Calculated properties

With HSE, we obtain for chromium adatom on free-standing single-layer phosphorene (remark: depends on the cell's size; the same atoms are lower as another defect; such values missed their lab check) an acceptor ionization energy (0/-) of 1.80 eV, a transition level ε(0/-) measured down from the CBM of -0.20 eV and an ε(0/-1) − E_vac of -3.66 eV.
Calculations on interstitial P in cubic La2O3 (Ia-3) with HSE (remark: a lower state may be missing; r2SCAN misplaces the host's 4f levels; the host's gap may be too narrow; this method missed its lab check) yield a transition level ε(3+/+) measured from the VBM of 3.16 eV, a transition level ε(3+/+) measured down from the CBM of 1.79 eV, a transition level ε(+/-) measured from the VBM of 3.34 eV, a transition level ε(+/-) measured down from the CBM of 1.61 eV, a transition level ε(-/3-) measured from the VBM of 3.63 eV and a transition level ε(-/3-) measured down from the CBM of 1.32 eV.
Calculations on a hydrogen interstitial defect next to an oxygen interstitial in β-gallium sesquioxide (C2/m) (total spin moment of 1 μB in the 0 charge state and 0 μB in the -1 charge state, with a metastable structure in the -1 charge state) with r²SCAN (remark: one charge is never the lowest (negative U); this method missed its lab check) yield an acceptor ionization energy (0/-) of 1.66 eV and a transition level ε(0/-) measured down from the CBM of 1.36 eV.
With DD-r2SCAN, we obtain for N on O's site in θ-Al2O3 (C2/m) (on the O site with 4 Al neighbours at a mean 1.93 Å, net spin 1 μB at charge 0 and 0 μB at charge -1, in a metastable form at charge 0) an acceptor ionization energy (0/-) of 3.18 eV and a transition level ε(0/-) measured down from the CBM of 5.47 eV.
Calculations on interstitial Fe in ferroelectric LiNbO3 (R3c) with r2SCAN with HSE06 band edges (remark: a lower state may be missing; less sure for a partly filled d or f shell; a charge may not be stable; an unsure finite-size correction; the carriers may be the host's own; the host's gap is unsure; the guest may have taken a host atom's site) yield a transition level ε(6+/5+) measured from the VBM of 0.16 eV and a transition level ε(6+/5+) measured down from the CBM of 4.87 eV.
With HSE, we obtain for a cadmium dopant on a titanium site in tetragonal perovskite barium metatitanate (remark: the perfect host is probably unstable at 0 K; the host's gap is unsure) a transition level ε(0/2-) measured from the VBM of 0.55 eV and a transition level ε(0/2-) measured down from the CBM of 2.79 eV.
Calculations on a lithium interstitial defect in tetragonal InAlP₂ (P4̄m2) with r2SCAN with HSE06 band edges + a hydrogenic model with r2SCAN's band mass (remark: a lower state may be missing) yield a transition level ε(+/0) measured from the VBM of 2.22 eV and a donor ionization energy (+/0) of 0.05 eV.
With HSE, we obtain for Pd on Al's site in Ga7AlAs8 (F-43m) (an ordered alloy) (remark: spin-orbit coupling matters here, and is left out; less sure for a partly filled d or f shell) a transition level ε(+/0) measured from the VBM of 0.18 eV, a donor ionization energy (+/0) of 1.30 eV, an acceptor ionization energy (0/-) of 0.61 eV and a transition level ε(0/-) measured down from the CBM of 0.88 eV.
Calculations on a carbon dopant on an oxygen site next to a lithium interstitial defect in α-quartz silicon(IV) oxide (P3₂21) (total spin moment of 2 μB in the +1 charge state and 1 μB in the 0 charge state, with a metastable structure in the +1 charge state) with DD-r2SCAN (remark: the pair isn't bound at some charges) yield a transition level ε(+/0) measured from the VBM of 3.60 eV and a donor ionization energy (+/0) of 6.98 eV.
With HSE, we obtain for a carbon dopant on a nitrogen site next to nitrogen on the oxygen site in sinoite (disilicon dinitride oxide) (ground-state configuration in each charge state) (remark: its two charges lie on unlike sites or axes; not checked against measurements) an acceptor ionization energy (0/-) of 2.22 eV, a dε(0/-1)/dP, referenced to the VBM of 58 meV/GPa and a pressure dependence of the (0/-1) level depth below EC, d(EC − ET)/dP of 0 meV/GPa.
Calculations on a niobium dopant on a cadmium site in cadmoselite (cadmium(II) selenide) with DD-RSH-CAM (remark: spin-orbit coupling matters here, and is left out; less sure for a partly filled d or f shell) yield a transition level ε(3+/2+) measured from the VBM of 0.35 eV, a transition level ε(3+/2+) measured down from the CBM of 1.75 eV, a transition level ε(2+/+) measured from the VBM of 0.72 eV and a transition level ε(2+/+) measured down from the CBM of 1.38 eV.
With HSE, we obtain for a nitrogen dopant on an oxygen site next to a silicon dopant on a zirconium site in monoclinic zirconium(IV) oxide (P2₁/c) (ground-state configuration in each charge state) (remark: not checked against measurements) a transition level ε(3+/2+) measured from the VBM of 2.23 eV, a dε(+3/+2)/dP, referenced to the VBM of 28 meV/GPa and a pressure dependence of the (+3/+2) level depth below EC, d(EC − ET)/dP of -31 meV/GPa.
Calculations on a silicon dopant on an aluminum site in cubic GaAl₃P₄ (P4̄3m) (atomically ordered alloy) with r2SCAN with HSE06 band edges + a hydrogenic model with r2SCAN's band mass (remark: this method missed its lab check) yield a transition level ε(+/0) measured from the VBM of 2.16 eV and a donor ionization energy (+/0) of 0.15 eV.
Calculations on Al on Si's site next to a vacancy of C in 4H-SiC (P63mc) (on the hexagonal site of C and the quasi-cubic site of Si, net spin 1 μB at charge 0 and 0 μB at charge -1) with HSE (remark: the spin is unsure) yield an acceptor ionization energy (0/-) of 2.42 eV and a transition level ε(0/-) measured down from the CBM of 0.72 eV.
Calculations on a fluorine dopant on an oxygen site next to a scandium dopant on a hafnium site in monoclinic hafnium(IV) oxide (P2₁/c) (ground-state configuration in each charge state) with HSEsol (remark: one charge would lose its carrier to a band; not checked against measurements) yield an acceptor ionization energy (0/-) of 5.68 eV, a dε(0/-1)/dP, referenced to the VBM of 25 meV/GPa and a pressure dependence of the (0/-1) level depth below EC, d(EC − ET)/dP of -14 meV/GPa.
With G0W0 from r2SCAN + r2SCAN relaxation energies, we obtain for a rhenium dopant on a zinc site in cubic MgZn₃Se₄ (P4̄3m) (atomically ordered alloy) (remark: spin-orbit coupling matters here, and is left out; less sure for a partly filled d or f shell; the host's gap may be too narrow; not converged with the cell's size; not checked against measurements) a transition level ε(2+/+) measured from the VBM of 1.10 eV.